With DFT (r2SCAN), we obtain for W9C (C2/m) a ρ of 18.67 g/cm3, a cohesive energy E_c of 7.89 eV per atom and a total DOS at the Fermi energy of 0.38 per eV per atom.
Calculations on SrI2 (Pbca) with r²SCAN+rVV10 yield a bulk modulus K of 21 GPa.
With DFT (r2SCAN), we obtain for KZn2Po2 (C2/m) a volume of 37 Å^3/atom.
With DFT (r2SCAN), we obtain for La2Zn2BN3 (Immm) a total magnetic moment per atom of 0.0 μB/atom.
Calculations on Mn3AlAs3 (P21/m) with r²SCAN+rVV10 yield a ρ of 5.91 g/cm3, an E_hull (compound itself excluded from the hull) of 83 meV atom⁻¹, a cohesive energy E_c of 3.71 eV per atom and a total DOS at the Fermi energy of 0.42 per eV per atom.
Calculations on Ge3As2Se3 (Cm) with r²SCAN+rVV10 yield an enthalpy of formation of -0.1 eV per atom.
With r²SCAN+DMFT on the frontier bands at 600 K, paramagnetic, we obtain for Sr2MoO4 (Cmce) (bands: r2scan, kelvin: 600) a persistent on-site moment m_loc with the frontier bands treated in DMFT of 1.9 Bohr magnetons.
Calculations on Nb2CoP (P21/m) with DFT (r2SCAN) yield a maximum local moment m_max of 0.57 Bohr magnetons, a magnetisation μ_0M of 0.13 T, an abs(P(E_F)) of 11 % and an energetic preference for ferromagnetism over the lowest-lying alternative ordering of 8 meV per magnetic atom.
Calculations on BiBeRuO5 (P-1) with DFT (r2SCAN) yield a stabilization energy of the best altermagnetic state over the best non-altermagnetic state of 0.0 meV per magnetic atom.
With DFT (r2SCAN), we obtain for Ag4CdFe2TiO8 (C2/m) a total magnetic moment per atom of 0.0 μB/atom.
Calculations on AgCuFe2Se4 (I-4) with hybrid DFT (HSE06) yield a calculated min. direct gap of 1.51 eV, a calculated band gap including spin-orbit coupling of 1.42 eV, a ρ of 5.37 g/cm3 and an E_hull (compound itself excluded from the hull) of 22 meV atom⁻¹.
With HSE06+D3, we obtain for C4H2O2N4Se9 (C2) a volume of 19 Å^3/atom.